AM05 predicts that a neutral B vacancy (site 2 of 2) in Al3B2As5 in R3m (70-atom cell, from the pure elements) (remark: doubtful: it includes the strain energy of another functional's geometry) has a formation enthalpy of 0.6 eV.
PBEsol gives Co8NiFeMn10 in I4/mmm a heat of formation of 0.0 eV per atom.
LDA predicts that Va_{Pb} (q = 0) in Sn3PbSe4 in Cmmm (32-atom supercell, referenced to the pure elements) (remark: doubtful: it includes the strain energy of another functional's geometry) has a formation enthalpy of 1.8 eV.
r2SCAN predicts that Pd_{i} (q = 0) in PdBa4SeI2 in P2/m (32-atom supercell, referenced to the pure elements) (remark: doubtful) has a formation enthalpy of -0.3 eV.
r2SCAN gives the (0001) surface of MoPd2 in R-3m (13.4 Å film) a nearest-neighbor distance averaged over all atoms of 2.723 Å, a separation of the film's two opposite outermost atomic planes of 11.19 Å and a minimum atomic pair distance r_min of 2.714 Å.
optB88-vdW gives Ag2Au2La in I4/mmm a density of states within about 0.2 eV of the Fermi energy of 0.422 states/eV per atom.
HISS predicts that ZnMg2N2(1 0 0) in C2/m (4.6 Å thick layer) has an ionization potential (IP) of 4.5 eV.
BEEF-vdW predicts that the (0 0 1) face of europium(II) hydride (EuH2) in Pnma (13.8 Å thick layer) has a maximum local spin moment of 6.652 Bohr magnetons.
PBEsol gives Ti3B3N in Cmcm a theoretical bandgap energy of 0.0 eV.
HSEsol gives Sn2Hf3Se5Te5 in P1 a density of states within about 0.4 eV of the Fermi energy of 0.111 states/eV per atom.
GAM predicts that W_{Bi} in BiCu3Se4 in I-42m (1 out of 4) (remark: doubtful: it includes the strain energy of another functional's geometry) has an energy of substitution of 1.1 eV.
r²SCAN+rVV10 gives Pt substituting for Cd in CdIn2O4 in I41/amd (1 in 4) (remark: doubtful: the run may have ended in a false, metastable or unconverged electronic or spin state) a total spin moment per cell of 2.074 Bohr magnetons and a maximum local spin moment of 1.247 Bohr magnetons.
HSE06 gives TaTi in Cmmm a theoretical bandgap energy of 0.0 eV.
revM06 predicts that W_{Ti} in tetragonal perovskite BTO (1 out of 8) (remark: doubtful) has a total spin moment per cell of 0.500 Bohr magnetons and a maximum local spin moment of 0.144 Bohr magnetons.
r2SCAN predicts that Al3ZnSc3Si2(10-10) in P-62m (11.6 Å thick layer) has a work function of 3.3 eV.
HSE06 gives Sb_{Si} in Ti2WC2Si in P63/mmc (1 out of 8) an energy of substitution of 0.7 eV.